{"formula": "Zr3TiO8", "sg": "P-43m", "case": "-0.8% biaxial strain in the (001) plane", "xc": "DFT-PBEsol", "remark": "without LO-TO splitting", "maximum zone-center phonon frequency (no LO-TO splitting) [cm⁻¹]": 732}
{"formula": "orthorhombic Co2 Cu2 Ni1 Ta1", "sg": "Imm2, #44", "xc": "hybrid DFT (HSE06)", "remark": "doubtful: the cell isn't fully relaxed", "computed bandgap [eV]": 0.00}
{"formula": "MgHfNi2", "sg": "Cmmm", "xc": "DFT (r2SCAN)", "average DOS within approximately ±0.4 eV of the Fermi level [states/eV per atom]": 0.604, "frequency of the highest optical mode at Γ in the computed cell [cm⁻¹]": 284.1}
{"formula": "hexagonal Ru3 Zn1", "sg": "P-6m2, #187", "case": "(10-10) plane strained biaxially by +2%", "xc": "hybrid DFT (HSE06)", "volume per atom [Å³ per atom]": 13.8}
{"formula": "monoclinic Cd4 S1 Se3 Te2 Zn2", "sg": "C2, #5", "xc": "hybrid DFT (HSE06)", "volume per atom [Å³ per atom]": 28.3}
{"formula": "orthorhombic Ba1 Ca1 Ge6 Ir2", "sg": "Amm2, #38", "xc": "SG4", "average DOS within approximately ±0.2 eV of the Fermi level [states/eV per atom]": 0.371}
{"formula": "trigonal K6 O2 S1", "sg": "P-31m, #162", "case": "at 1.5 gigapascals", "xc": "DFT (r2SCAN)", "volume per atom [Å³ per atom]": 28.4}
{"formula": "rhombohedral Hg1 Pb1 S4 Zn2", "sg": "R3m, #160", "case": "lattice parameters set to CdHgZn2S4 values", "xc": "DFT-PBEsol", "lowest zone-centre optic mode frequency (negative when imaginary) [cm⁻¹]": -34.50}
{"formula": "Cs4AgI3", "sg": "Cmmm", "xc": "DFT-PBEsol", "volume per atom [Å³ per atom]": 54.9}
{"formula": "orthorhombic GeS", "sg": "Pnma", "xc": "hybrid DFT (HSE06)", "computed bandgap [eV]": 1.75, "experiment": "band gap 1.77 eV (298 K)"}
{"formula": "monoclinic Al4 Ga1 In1 Pd4", "sg": "C2/m, #12", "case": "-3% axial strain in the [001] direction", "xc": "DFT-PBEsol", "remark": "without LO-TO splitting", "maximum zone-center phonon frequency (no LO-TO splitting) [cm⁻¹]": 337}
{"formula": "tetragonal Au2 In1", "sg": "I4/mmm, #139", "xc": "mBEEF", "formation energy per atom [eV atom⁻¹]": -0.21}
{"formula": "monoclinic O6 Sb1 Sr2 Y1", "sg": "C2/m, #12", "xc": "DFT-PBEsol", "θD^el [K]": 471.0}
{"formula": "WMn2Ga", "sg": "Fm-3m", "xc": "WC", "average DOS within approximately ±0.2 eV of the Fermi level [states/eV per atom]": 0.772, "avg. Fermi velocity vF [10⁵ m/s]": 1.990, "near-EF spin polarization [%]": -82.79, "maximum site-projected spin moment [μB]": 0.643}
{"formula": "rhombohedral InGaZnO4 (IGZO)", "sg": "R3m, #160", "xc": "DFT (r2SCAN)", "average κL at 300 K [W m-1 K-1]": 23.34, "κL perpendicular to c at 300 K [W m-1 K-1]": 25.51, "c-axis κ_lat at 300 K [W m-1 K-1]": 18.99, "mean κ_lat of the monoisotopic crystal at T = 300 K [W m-1 K-1]": 23.85}
{"formula": "tetragonal Cu1 Hf1 Pd1 Pt1", "sg": "I-4m2, #119", "case": "(001) plane strained biaxially by +1.6%", "xc": "MACE-MPA-0 (machine-learned potential)", "strain energy Es [meV/atom]": 4.872, "average in-plane stress (tensile positive) [GPa]": 2.971}